First-principles data

1. BaZnOSe [Pm], +3% biaxial strain in the (001) plane, other dimensions held: PBE m_e* 0.36 mₑ
2. NaMnF₃ (sodium trifluoromanganate) [Pm3̄m, No. 221]: PBEsol m_e* 0.54 mₑ
3. Rb₅Cl₃Br₂ [Immm, No. 71]: optB88-vdW m_e* 0.39 mₑ
4. Ga₂Al₄SbAs₅ [P3m1, No. 156]: r²SCAN m_e* 0.11 mₑ
5. HfSi₅N₈ [I4̄, No. 82]: GFN1-xTB (tight binding) m_e* 4.35 mₑ
6. YSc₂In₂N₅ [Cm, No. 8], -3% (001) biaxial strain, out-of-plane dimension fixed: PBE m_e* 0.44 mₑ
7. bixbyite yttrium(III) oxide: PBE m_e* 0.54 mₑ
8. Pb₃ZrTi₂O₉ [P3̄m1, No. 164]: PBE m_e* 0.69 mₑ
9. Ba2ZrTiO6 [Fm-3m], -1.5% uniaxial strain along [110], other dimensions held: rev-vdW-DF2 m_e* 0.57 mₑ
10. SnSi₂O₆ [C222, No. 21], at p = 7.5 GPa: r²SCAN m_e* 0.62 mₑ
11. MnO2 [P42nm], +1% uniaxial strain along [110]: PBE+U (remark: doubtful) m_e* 0.61 mₑ
12. ZrWO₅ [Pmn2₁, No. 31]: vdW-DF-cx m_e* 0.66 mₑ